Simulation summary

Within PBE, hcp Rh [P63/mmc] (+2.4% uniaxial strain along [11-20]) is found to have a lowest zone-centre optic mode frequency (negative when imaginary) of 146.2 cm-1.